DFT results

Calculations on H interstitial adjacent to the As-terminated GaAs(001)/Al2O3 interface (As-terminated lower (001) surface of GaAs adjoining Al2O3 (interface 2), 1.0 Å into GaAs, attached to 1 As when the charge is +1 and 1 As when it is -1) with TASK (remark: one site in one model; shallow levels aren't counted) yield a stable charge with the Fermi level at the VBM of GaAs of 1 e and a stable charge with the Fermi level at the CBM of GaAs of -1 e.